First-principles data

Crystal; Space group; Case; Method; Remark; Result
Al₃YN₄; Cm; Pd-for-Y substitution, chemically ordered alloy; DFT (r2SCAN); -; "d_min(Pd–N), q = +3 1.82 Å; off-center distance of the Pd dopant, charge state +3 0.62 Å; d_min(Pd–N), q = +2 1.94 Å; off-center distance of the Pd dopant, charge state +2 0.07 Å; d_min(Pd–N), q = -1 2.12 Å; off-center distance of the Pd dopant, charge state -1 0.12 Å"
vitreous SnO₂; -; one N2 molecule, lowest-energy site in one cell, centered 2.63 Å from the nearest atom of the pristine glass, shortest contact N–O 2.61 Å; r2SCAN on r2SCAN+rVV10 geometries; "not checked against measurements; a learned potential made the glass; for the intact gas, which may also react with the glass"; insertion energy (from the gas phase, negative when bound) 0.30 eV
AlHCl* → AlH* + Cl* on the Al-terminated Ni₂Al₃(101̄1) surface; -; -; RPBE//rev-vdW-DF2; -; E_TS − E_IS, with the adsorbed reactant as initial state 0.39 eV
transition state of the gas-phase ligand exchange MoH2(EtCp)2 + AlH3 → MoH3(EtCp) + AlH2(EtCp); -; on the triplet surface; ωB97X-D3(BJ); -; "magnitude of ν_imag 138 1/cm; Mo–Al distance for the extra bond between the two reactants 2.70 Å; MBO(Mo–Al) for the additional bond between reactants 1 and 2 0.48; H–Al distance for the extra bond between the two reactants 1.77 Å; MBO(H–Al) for the additional bond between reactants 1 and 2 0.44; sum of Hirshfeld charges on the atoms of the first reactant 0.13 e"
interstitial H near the interface of SiO2 on relaxed Si0.25Ge0.75(001); -; 8.7 Å into the Si0.25Ge0.75 from interface 1, bonded to 1 Ge + 1 Si at charge +1, bonded to 1 Si at charge -1; TASK; "one site in one model; its depth differs with its charge; the same calculation in HSE06 missed its lab check"; thermodynamic charge-state transition energy (+1/-1) from the valence band top of Si₀.₂₅Ge₀.₇₅ 0.34 eV
adsorbate-free Al(111) surface; -; ordered monolayer of the alcohol C18H38O (R-OH → RO* + ½ H2, R = octadecyl), Γ = 4.15 molecules nm⁻², 2/cell; rev-vdW-DF2; not checked against measurements; bare-substrate work function 4.25 eV
fluorinated bixbyite In₂O₃(111), F areal density 3.4 × 10¹⁴ cm⁻²; -; "ligand transfer F* + Al(CH3)3 → CH3* + AlF(CH3)2, which hands CH3 to a top In atom (originally bonded to 3 O and 3 F; already with 2 CH3 in place of as many F; already 2.7 Å from its original site), periodic surface cell, 1.78 nm² in area"; HSE06-D3(BJ)//r2SCAN+rVV10; "not checked against measurements; other bonds change too"; "ΔE_rxn (separated reactants → separated products) -0.70 eV; ΔE_rxn (separated reactants → adsorbed products, before desorption) -3.54 eV; desorption energy (E_des) of the gas-phase product 2.85 eV"
the aqueous cleavage of the Si-O bond of Si(OSiH3)2(OH)-OH (a cluster model of SiO2) by HF with HCl; -; 3 further explicit waters, etchant at 1 mol/L, its parts already together, an alternative to the lowest path found, associative path; PBE0-D3(BJ)/SMD//B3LYP-D4; this method missed its lab check; effective activation Gibbs energy at 25 °C (maximum rise above the lowest preceding minimum, reactants included) 66.8 kJ mol⁻¹
beta-Ga₂O₃; C2/m; O vacancy complexed with a Be-for-Ga substitution, 6 O around the Ga site (mean 2.00 Å) and 3 Ga around the O site (mean 1.87 Å), M = 1 μ_B for charge 0, 0 μ_B for charge -1, charge 0 in its metastable form; DD-r2SCAN; one charge is never the lowest (negative U); "mass-weighted atomic displacement between the relaxed 0 and -1 charge states 3.28 amu^½ Å; max. atomic displacement, 0/-1 0.25 Å"
4H-SiC; -; interstitial H complexed with a Ti-for-Si substitution, energetically preferred configuration in each charge state; DD-r2SCAN; not checked against measurements; "relaxation volume for q = -1, E_F at the VBM 7.9 Å^3; ΔV_rel (q = -1, E_F = E_C) 7.4 Å^3; change in formation energy per unit tensile biaxial strain in the (001) plane for charge state -1 with the Fermi level at the valence band maximum -200 meV/%; rate of change of the formation energy with uniaxial-stress tensile strain along [100], q = -1, Fermi energy at the valence band edge, lowest value over orientations -81 meV/%; strain coefficient of the formation energy (tension positive) for uniaxial loading along [100] with free lateral relaxation, most positive over orientations, charge -1, Fermi level at E_V -78 meV/%"
NbP; I4₁md; freestanding 0.66 nm (112) film, thickness: 6 atomic layers, non-equivalent faces, top termination: Nb, top-side adsorbate: N (ordered, 3.4 atoms/nm²), T = 300 K, J ∥ [111̄]; PBEsol on rescaled r2SCAN geometries; "not checked against measurements; functionals differ widely on its moments; very sensitive to the Fermi level"; "width-normalized ballistic conductance 1.91 G₀/nm; ballistic conductance per unit area 0.228 ×10¹⁵ S/m²; area-normalized ballistic conductance relative to bulk 5.92; bulk-normalized conductivity (CRTA, same τ as bulk) 2.94; ballistic conductance relative to the clean film along the same crystal direction 0.561"
bare C54-phase TiSi₂(001); -; Zr atom (bonded to 3 N and 5 C, and to Si of the surface) of intact adsorbed ZrCp(NMe2)3, surface coverage 0.64 nm⁻²; r2SCAN on r2SCAN+rVV10 geometries; "the thin slab distorts; the surface is metastable, as it has a lower form; at best metastable, as a reacted form is lower"; "ground-state q_Bader(Zr) 2.12 e; Bader charge on Zr in the core-hole state, including the charge of the hole 1.72 e; adsorbate's uptake of Bader electrons in response to core ionisation (overstates the charge transfer) 1.15"